Computed values

compound, space group, case, functional, strain normal to the (0001) plane [%]
Mo1 S4 Se4 W3, P3m1, (0001)-plane biaxial strain: -1%, PBE+D3(BJ), 0.369
Al1 In1 P1 Sb1, R3m, (0001)-plane biaxial strain: -2%, r2SCAN, 1.093
InAlN2 (indium aluminum nitride), P3m1, (0001)-plane biaxial strain: +1%, PBEsol, -0.588
YBiCr2O6 (yttrium bismuth chromium oxide), R3, (0001)-plane biaxial strain: +1.2%, PBE, -1.557